formula & symmetry & system & theory & remark & upper cutoff frequency for 50% of the cumulative phonon thermal conductivity [THz] & phonon MFP at 50% thermal conductivity accumulation [nm] \\
\hline
tetragonal rutile SnO$_{2}$ & - & substitutional As on the O site ($\mathrm{As_{O}}$), charge state +3, off-site As (interstitial–vacancy-like), free-carrier scattering neglected, defect concentration 1×10²⁰ cm⁻³, 300 K, RTA & r²SCAN + T-matrix and Boltzmann transport & this method missed its lab check on dopants that give free carriers; the defect's scattering is probably a little low & 2.3 & 32 \\
AlN & - & Ru interstitial ($\mathrm{Ru_{i}}$), charge state +2, free-carrier scattering neglected, defect concentration 1 × 10²⁰ cm⁻³, T = 300 K, RTA & PBEsol (partly with r²SCAN force constants) + T-matrix and Boltzmann transport & the same calculation in r2SCAN missed its lab check on dopants that give free carriers; the defect's scattering is probably a little low & 3.2 & 240 \\
Ge & - & substitutional Ni atom ($\mathrm{Ni_{Ge}}$), defect charge q = 0, n$_{def}$ = 1 × 10^20 cm^-3, T = 300 K, RTA solution & PBEsol (partly with r²SCAN force constants) + T-matrix and Boltzmann transport & the same calculation in r2SCAN missed its lab check; rough, as its electronic state depends on the k-points; the host's gap nearly or wholly closes in this functional; rough, as an atom is too loosely held to be harmonic; the force constants are rough & 2.1 & 63 \\
ZnO & - & Mg interstitial ($\mathrm{Mg_{i}}$), charge state +2, free-carrier scattering neglected, defect concentration 1 × 10²⁰ cm⁻³, T = 300 K, RTA & r²SCAN + T-matrix and Boltzmann transport & this method missed its lab check on dopants that give free carriers; the defect's scattering is probably a little low; rough, as an atom is too loosely held to be harmonic & 1.9 & 110 \\
zinc-blende BP & F-43m & H on P's site, charge -1, 1 unpaired electron, H relaxed off the site, no free-carrier scattering, 1e20 defects/cm³, 300 K, relaxation-time approximation & PBEsol (partly with r²SCAN force constants) + T-matrix and Boltzmann transport & the same calculation in r2SCAN missed its lab check on dopants that give free carriers; leaves out scattering by the defect's spin or reorientation; from a small supercell, whose images affect the defect strongly & 2.7 & 630 \\
ZnInGaO4 & R3m & Pb on In's site, ordered model, charge +1, no free-carrier scattering, 1e20 defects/cm³, 300 K, relaxation-time approximation & PBEsol (partly with r²SCAN force constants) + T-matrix and Boltzmann transport & the same calculation in r2SCAN missed its lab check on dopants that give free carriers; the defect's scattering is probably a little low; the real, disordered material conducts heat much less well & 1.6 & 180 \\
GaP & - & substitutional Cr on the Ga site ($\mathrm{Cr_{Ga}}$), RTA at 300 K, q = -1, S = 4/2, n$_{def}$ = 1×10²⁰ cm⁻³, without phonon–carrier scattering & HSE06 (partly with r²SCAN force constants) + T-matrix and Boltzmann transport & the same calculation in r2SCAN missed its lab check on dopants that give free carriers; the defect's scattering is probably a little low; leaves out scattering by the defect's spin or reorientation; rough, as its electronic state depends on the k-points & 2.4 & 100 \\
3C-SiC & F-43m & Ni interstitial ($\mathrm{Ni_{i}}$), 1 × 10²⁰ cm⁻³ defects in the +1 charge state, 1 unpaired electron each, at 300 K in the relaxation time approximation, excluding scattering by free carriers & PBEsol (partly with r²SCAN force constants) + T-matrix and Boltzmann transport & the same calculation in r2SCAN missed its lab check on dopants that give free carriers; the defect's scattering is probably a little low; leaves out scattering by the defect's spin or reorientation; may not be converged in the phonon mesh; sensitive to a small gap between the defect's levels & 2.3 & 1100 \\